First-principles data

compound; space group; case; theory; remark; result
C2H2(ads) → 2 CH(ads) on Rh(111) with 4.0 preadsorbed N atoms per nm²; -; slab cell with a surface area of 1.01 nm²; rev-vdW-DF2; "this method missed its lab check on clean surfaces' barriers; the saddle has no imaginary mode on a rigid slab; DFT didn't follow the whole path; the clean surface's value is doubtful"; ETS(covered) − ETS(clean), both relative to the gas phase 0.26 eV
bromine–thallium neutral-atom pair in isolation; -; lowest-energy spin-unrestricted solution found; scalar-relativistic PBE0; unlike r2SCAN's; "net number of unpaired spins at a separation of 0.45 Å 2; net number of unpaired spins at a separation of 0.5 Å 2; net number of unpaired spins at a separation of 0.7 Å 0.00"
ring-closed CH2CH2CH2CH2CH adsorbed on the aluminum-terminated (110) face of Al3Ti; -; -; r²SCAN+rVV10//rev-vdW-DF2; the same calculation in rev-vdW-DF2 missed its lab check; formation energy with CH4(g) and H2(g) as reference states 4.33 eV
cobalt–gold neutral-atom pair in isolation; -; lowest-energy spin-unrestricted solution found; scalar-relativistic r²SCAN; -; "expectation value of the S² operator with the atoms 1.4 Å apart 2.22; expectation value of the S² operator with the atoms 1.5 Å apart 2.25; expectation value of the S² operator with the atoms 1.6 Å apart 2.16; expectation value of the S² operator with the atoms 1.8 Å apart 2.04; expectation value of the S² operator with the atoms 2 Å apart 2.06; expectation value of the S² operator with the atoms 2.2 Å apart 2.07"
interstitial hydrogen in amorphous indium zinc oxide (In:Zn = 1:5); -; sample #2, 150 atoms; HISS; "a learned potential made the glass; the activation energy is too high, to judge by measurements"; percolation barrier for migration, referenced to the deepest site, charge +1 1.39 eV
beta-Si3N4; P63/m; As on N's site, charge -1, spin 1/2, on the N site with 3 Si at a mean 1.74 Å, about C1 symmetry, nucleus: Si with 3 N at 1.75 to 1.77 Å, 1 As at 2.25 Å and 1 Si at 2.44 Å, with the most spin; r²SCAN on HSE06 geometries; "this charge is never the stable one; the isotropic part lacks core polarization"; "²⁹Si isotropic hyperfine coupling constant -309 MHz; ²⁹Si dipolar hyperfine coupling T (A∥ = a_iso + 2T) -35.1 MHz"
the gas-phase ligand exchange MoOCl3 + BH3 → MoH(O)Cl2 + BH2Cl; -; -; r²SCAN-D4//ωB97X-D3(BJ); not checked against measurements; 298 K reaction enthalpy -4.8 kJ mol⁻¹
initially bare Si0.5Ge0.5(100), with buckled dimers (p(2×2)), after adsorbing 6.5 HF per nm²; -; 1.23 nm² slab cell; r²SCAN+rVV10; "a rebuilt layer, which a real surface needn't reach; from a provisional projection; one random arrangement of the alloy"; "mean ICOHP per H–Ge bond, added H with 1 Ge neighbours -6.12 eV; ICOBI bond index of the H–Ge bonds, averaged over added H with Ge coordination number 1 0.93"